According to AM05, BaAuSi3 [I4mm] has a calculated bandgap energy of 0.00 eV.

According to r²SCAN, cadmium diarsenide [I4₁22] ([001] axis strained uniaxially by +0.8%) has a lowest zone-centre optic mode frequency (negative when imaginary) of 51.65 cm-1.

According to TM, ordered FrK₂I₂Br₀.₅Cl₀.₅ [Cm] has an enthalpy of formation of -1.76 eV atom⁻¹.

At the PET-OMAD-S+D3(BJ) (machine-learned potential) level, ordered LiNbSe₁.₅S₀.₅ [P3m1] ([112̄0] axis strained uniaxially by +1.5%) shows a lowest zone-centre optic mode frequency (negative when imaginary) of 55.43 cm-1.